Compound & Space group & Case & Functional & K0 [GPa] \\
\hline
ordered GaAs0.2Sb0.8 & I-4, no. 82 & - & r2SCAN & 57 \\
La2CoLiC & P4/mmm, no. 123 & - & HSE06 & 79 \\
YHfSb & P4/nmm & - & r2SCAN & 92 \\
Ag5Li3 & P4/mmm & - & PET-MAD-S 1.6 (machine-learned potential) & 39 \\
SrLa2TiO6 & R-3, no. 148 & lattice fixed to that of SrLa2SnO6 & HSE06 & 78 \\
MgAs2O6 & P-31m & - & MACE-MPA-0 (machine-learned potential) & 130 \\
ordered NaSbSe0.5S1.5 & C2/m, no. 12 & - & PET-OMAD-S (machine-learned potential) & 37 \\
RuCu2Al4 & Cmmm, no. 65 & - & PBEsol & 140 \\